DFT results

PBEsol ΔSCF on r2SCAN+rVV10 geometries gives a surface N atom (bonded to 2 H and Hf, and to C of the adsorbate; 0.7 Å above the adsorbate-free surface's top heavy atom) beside intact adsorbed hexafluoroacetylacetone (enol) on aminated m-HfO2(001) with 3.8 bridging NH2/nm² and 3.8 bridging OH/nm² (coverage 0.95 per nm²) (remark: its lab check passed, but had no case like this; the surface is metastable, as it has a lower form; at best metastable, as a reacted form is lower; a bond of the surface opens) a N 1s core-level binding energy (CLBE, from the surface's pre-adsorption vacuum level, aligned to one measured peak) of 404.20 eV. DFT-r2SCAN gives Fe interstitial migration in tantalum in Im-3m, cubic (remark: this method missed its lab check) a maximum saddle-point energy along the path, referenced to the guest atom on a substitutional site of 2.84 eV. r2SCAN+rVV10 on r2SCAN geometries gives an extra W atom in amorphous Ta3N5 (charge +4, Fermi level at mid-gap, mean over cells' lowest sites) (remark: not checked against measurements; a learned potential made the glass; charge or spin leaves the guest in some cells; the glass settled further in some cells; an electronic state is unsure) an E_sol (ref. bulk W) of -3.78 eV and an E_sol vs. isolated W atom of -12.13 eV. HSE06 on r2SCAN geometries gives a Zn atom (bonded to 4 O; 3.23 Å from the defect) at an O vacancy holding one H (charge -1; as H on metal; the missing O was bonded to 2 In and 1 Zn; nearest metals In at 1.7 Å, Zn at 1.8 Å, In at 2.6 Å, Zn at 2.8 Å and In at 3.0 Å) in amorphous In-Zn mixed oxide with a molar In-to-Zn ratio of 1:5 (remark: such values missed their lab check; a learned potential made the glass; it may ionize in a larger cell; metals trap two of the electrons, and in HSE06 such forms are almost never as stable as charge +1) a C_Q(⁶⁷Zn) of -22.7 MHz.